When the etch step (*O)SiF3 + HCl(g) → *OH + SiClF3(g) (HCl breaking the last Si-O back bond; once the site has reacted with 2 HF) on α-cristobalite SiO2(101) with 4.9 NH2 per nm² (1.63 nm² cell) is calculated with HSE06-D3(BJ)//r²SCAN+rVV10 with a ωB97M-V cluster correction (remark: not checked against measurements; a proton is already shared or passed in the adsorbed state; the surface is metastable, as it has a lower form), the energy of adsorption before reaction (negative = favourable) is -0.81 eV.
When the etch step (*Si)2(*SiBr)SiBr + H(g) → (*Si)(*SiBr)SiHBr + *Si• (H• breaking the Si-Si back bond) on Si(100)-(2×1), with one Br on each dimer atom (1.18 nm² cell) is calculated with HSE06-D3(BJ)//r²SCAN+rVV10 (remark: not checked against measurements), the adsorption energy of the reactant in the initial state, negative when bound is -0.03 eV and the product energy with respect to the separated reactants is -0.74 eV.
We ran r²SCAN+rVV10 on the etch step (*N)SiF3 + COF2(g) → *N(COF) + SiF4(g) (COF2 breaking the last Si-N back bond; once the site has reacted with 2 HF; the site also has a dative bond) on β-Si3N4(0001) surface with 6.0 NH2 groups and 6.0 NH groups per nm² (1.50 nm² cell) (remark: not checked against measurements; the reference surface relaxed to a lower form) and found that its energy of adsorption before reaction (negative = favourable) is -0.46 eV and its ΔE_rxn (separated reactants → separated products, best site found) is -1.16 eV.